isolated Sn(ads) at step B (triangular microfacet) of Pt(111) by r²SCAN+rVV10 (remark: this method missed its lab check on metal adatoms; the slab's magnetism may be an artefact) -> adsorption energy at the step foot, relative to the free atom (negative = bound) -5.889 eV
free-standing single layer of 1T-SnSe2 with one adsorbed potassium atom by HSE06 hybrid DFT (remark: a carrier spreads over the cell; such sites, shapes and spins missed their lab check) -> μ_spin, net, at charge 0 1 μ_B, K–Se bond length to the nearest neighbor (q = 0) 3.27 Å, z(K) − z(outer atomic plane), charge state q = 0 2.41 Å, Bader partial charge on the K atom, cell charge 0 0.89 e
CH3CH2CCHCHCHCH* → CH3CH2CCHCCHCH* + H* on Co/Si-terminated CoSi2(110) by rev-vdW-DF2 (remark: not checked against measurements) -> reaction energy E_rxn, non-interacting separate adsorbates -0.73 eV
In2O3 with an amorphous structure, reaction In-O + CH3OH → In-OCH3 + H-O of one molecule with one In-O bond, one 2.12 Å In–O bond selected for low product energy, attacked In with 6 O neighbours, leaving O with 4 In neighbours at 94°, 94° and 115° to the bond by PBE0-D3(BJ) on r²SCAN+rVV10 geometries (remark: a learned potential made the glass; the molecule splits at another bond first; the attacked bond doesn't fully break) -> calculated zone-centre energy gap of the cell at the product geometry 2.93 eV
reaction Ru(cod)(CO)3* → Ru(cod)(CO)2* + CO* on Ru(0001) precovered with 7.5 O per nm², 1.59 nm² cell, cod: 1,5-cyclooctadiene by harmonic transition-state theory on r²SCAN+rVV10//rev-vdW-DF2 (remark: the same calculation in rev-vdW-DF2 missed its lab check on clean surfaces' barriers; the barrier may be far too high, as the path may not begin at the reactant's lowest pose; may be too fast, as any rise to the separated fragments isn't counted) -> log10 of the reactive sticking probability at 300 °C, assuming no blocking by the layer 0.0
fluorinated m-HfO2(001) with 7.6 bridging F/nm², N atom (bonded to 2 H and C, and to Hf of the surface; donating an H bond to O) of intact adsorbed aniline, adsorbed at an areal density of 0.95/nm² by PBEsol ΔSCF on r²SCAN+rVV10 geometries (remark: its lab check passed, but had no case like this; one of several forms of this termination; the surface is metastable, as it has a lower form) -> EB(N 1s) (adsorbate-free surface E_vac = 0, calibrated to one experimental line) 405.87 eV
an N vacancy near the interface of SiO2 on the polar faces of GaN, 0.7 Å into the GaN from interface 2, the N face, (000-1), of GaN against SiO2, total charge +1, reaction: among the atoms of the N vacancy + H2, a step that breaks Ga-H and Si-H and forms Ga-H and Si-H by HISS + transition-state theory with a kT/h prefactor (remark: one path at one site in one model; a more direct path may be much lower; not checked against measurements) -> log10 of the forward rate constant (s⁻¹) from the ZPE-corrected barrier at 125 °C 1.7, log10 of the forward rate constant (s⁻¹) from the ZPE-corrected barrier at 400 °C 6.5
a parallel bilayer of H-WTe2 in AbA BcB stacking, sites lettered from the bottom, anions in capitals by r²SCAN+rVV10 (remark: not checked against measurements) -> potential step ΔV (upper minus lower vacuum) -50.2 mV, energy difference between the two topmost valence bands at K 61 meV, average electrostatic potential at the top-layer atoms relative to the bottom-layer atoms -48.5 mV, transferred electron density Δn (bottom layer → top layer) 1.41 ×10¹² cm⁻²
the reaction MoH2(EtCp)2* → MoH(EtCp)2* + H* on Mo(110) precovered with 1.7 (EtCp) per nm², 1.75 nm² cell by rev-vdW-DF2 (remark: this method missed its lab check on clean surfaces' barriers) -> transition-state energy referenced to the vapor-phase reactant -3.75 eV, difference in gas-referenced transition-state energy between the covered and clean surfaces (covered − clean) 0.86 eV
NbC in Fm-3m, No. 225, vacancy-mediated Ga diffusion, on the Nb sublattice, in a pair with one Nb vacancy by RPBE on r²SCAN geometries (remark: not checked against measurements; the ideal crystal is unstable in this method) -> impurity–vacancy binding energy (positive if attractive) -0.01 eV
amorphous indium zinc oxide with an atomic In:Zn ratio of 1:1, In atom (bonded to 4 O; to 6 O without the defect; 2.72 Å from the defect) at an O vacancy (charge +2; the missing O was bonded to 4 In; nearest metals In at 2.3 Å, In at 2.5 Å, In at 2.7 Å, In at 2.8 Å and Zn at 3.1 Å) by LAK on r²SCAN geometries (remark: such values missed their lab check, which had only other elements; a learned potential made the glass; includes a lasting rearrangement of the glass) -> ¹¹⁵In C_Q 281 MHz
interstitial O near the interface of Al2O3 on GaN(0001), 3.8 Å into the amorphous Al2O3 from interface 1, the Ga face, (0001), of GaN against Al2O3, bonded to 2 Al + 1 O at charge 0, bonded to 3 Al at charge -2, Fermi level at the VBM of GaN, against O2 molecules by HISS (remark: one site in one model; not checked against measurements) -> formation energy (q = 0) 0.62 eV, formation energy (q = -1) 2.38 eV, formation energy (q = -2) 3.19 eV
clean m-ZrO2(-111), reaction Zr(OCH3)3* + CH3OH(g) → Zr(OCH3)4* + H* (on O) at a top Zr atom (originally bonded to 6 O), lateral cell area of 1.33 nm² by r²SCAN+rVV10 (remark: not checked against measurements; a state may be metastable) -> energy of reaction for ligand uptake -0.88 eV
bare β-Ga2O3(010), surface Ga atom (bonded to 3 O, and to O of the adsorbate; 0.2 Å below the adsorbate-free surface's top heavy atom) beside intact adsorbed MeOH, coverage 0.73 per nm² by r²SCAN ΔSCF on r²SCAN+rVV10 geometries (remark: its lab check passed, but had no case like this; the surface is metastable, as it has a lower form) -> Ga 2p3/2 CLS relative to the substrate component -0.16 eV, Ga 2p3/2 BE shift from the substrate line (initial-state part only) -0.24 eV, final-state component of the Ga 2p3/2 CLS (referenced to the substrate line) 0.08 eV
m-ZrO2 (001) slab in vacuum (P21/c, 6 cation layers), 2×1 cell, bare, 2 Ga and 1 V_O per 54 Å² cell with Ga substituted for Zr, dopants in the middle layers by r²SCAN on r²SCAN+rVV10 geometries (remark: not checked against measurements; the doped film is only metastable) -> Ga incorporation energy per Ga (β-Ga2O3 in, monoclinic ZrO2 out) 0.929 eV per Ga, magnitude of the change in the vacuum-level step ΔE_vac due to doping 0.06 eV
luzonite-type Ga3AlAs4, Si at an interstitial site, ordered structure, atoms exchanged with the bulk elements by r²SCAN with HSE06 band edges (remark: a lower state may be missing; not checked against measurements) -> energy of defect formation with the Fermi level at the gap centre 4.17 eV, defect charge state q (EF at midgap) 2 e
gas-phase ion-pair formation e⁻ + TeMe(OSiMe3) → TeMe⁻ + OSiMe3⁺ (rearranged) + e⁻ by B2GP-PLYP-D3(BJ)//ωB97X-D3(BJ) (remark: not checked against measurements) -> thermochemical threshold Eth(0 K) 7.13 eV
a Si dangling bond (backed by one Ge, one O and one Si) near the interface of SiO2 on Si0.5Ge0.5(001) strained to Si, 0.7 Å into the Si0.5Ge0.5 from interface 2, total charge 0, reaction: Si• + H2O → Si-OH + H by r2SCAN meta-GGA (remark: one path at one site in one model; the released atom ends up bonded, not free; the bonds that change differ from those named; only one step of a longer route, starting from an intermediate; only H's modes are counted; not checked against measurements) -> ZPE correction to the forward barrier (H) -0.167 eV, ΔZPE of the forward barrier for D -0.118 eV, ΔE_ZPE,rev (H) -0.082 eV, ZPVE correction to the reverse reaction barrier with D -0.058 eV, ZPE correction to the reaction energy (H) -0.085 eV, zero-point energy correction to the reaction energy, with deuterium -0.060 eV
the reaction Ir(MeCp)(chd)* → Ir(cyclo[CH2CHCHCHCHCH])(MeCp)* + H* on Ir(211) precovered with 1.6 (MeCp) per nm², 1.82 nm² cell, chd: 1,3-cyclohexadiene by optB88-vdW//rev-vdW-DF2 (remark: the same calculation in rev-vdW-DF2 missed its lab check on clean surfaces' barriers) -> transition-state energy referenced to the vapor-phase reactant -1.91 eV
hydroxylated α-Al2O3(0001), with 15.3 bridging OH per nm², C atom (in C4H10AlO2; bonded to H, O and 2 C) of the adsorbed product of the step O-AlMe(OiPr)* + H2O2 → O-Al(OMe)(OiPr)* + H2O (earlier: AlMe2(OiPr) monomer binds at O-H and loses Me as CH4), coverage 0.73 per nm² by r²SCAN on r²SCAN+rVV10 geometries (remark: the product may have lower forms) -> C Bader charge (ground state) 0.60 e, Bader charge of C with the core hole (hole charge included) -0.54 e, Bader electron gain ΔN of the adsorbate in response to core ionization (overestimates the transferred charge) 0.09
one sulfur atom introduced into the amorphous TiSi structure, model-averaged, half filling of the ground-state site, ideal triplet S2 gas by PBEsol on rescaled r²SCAN geometries (remark: not checked against measurements; a site's energy may be too low, if the glass itself settled; a most stable site has a host atom moved to another place, and a lower one may have been missed; a learned potential made the glass) -> lg(p_gas/bar) at 25 °C -77.9, lg(p_gas/bar) at 100 °C -60.2, lg(p_gas/bar) at 400 °C -29.0
amorphous In-Ga oxide (In:Ga = 1:1), 108 O atoms, defect-free, quenched sample 6 by r2SCAN meta-GGA (remark: not checked against measurements; a learned potential made the glass) -> rms deviation of per-atom initial-state O 1s shifts from their mean 0.34 eV, most negative initial-state O 1s XPS chemical shift from the mean binding energy -0.80 eV, maximum initial-state O 1s CLS (site BE minus the atoms' mean BE) 1.14 eV
alpha-Ti, Ti-vacancy-assisted migration of Ti-site Nb, path: the lowest for long-range travel within one plane by r2SCAN meta-GGA (remark: a rival form or path lies close; the same calculation in PBEsol missed its lab check) -> lowest principal value of the elastic dipole difference, saddle point minus orientation-averaged ground state (positive = expansive) -7.6 eV, intermediate principal value of the saddle-point elastic dipole tensor relative to the orientation-averaged ground state (positive = expansive) -1.3 eV, highest principal value of the activation elastic dipole tensor (saddle point minus orientation-averaged ground state, positive for expansion) 7.1 eV
SrTiO3–SrZrO3 perovskite superlattice with (001) orientation, 2:2 layering, zero stress, Pmc21, pc axes labelled a ≤ b by PBEsol on r²SCAN+rVV10 geometries (remark: not checked against measurements) -> mean Born dynamical charge of zirconium in the a direction 6.01 e, bb component of the Born effective charge tensor averaged over Zr sites 6.01 e, Born effective charge along c averaged over all Zr ions 6.46 e, mean Born dynamical charge of oxygen in the a direction -2.80 e, bb component of the Born effective charge tensor averaged over O sites -2.80 e, Born effective charge along c averaged over all O ions -2.92 e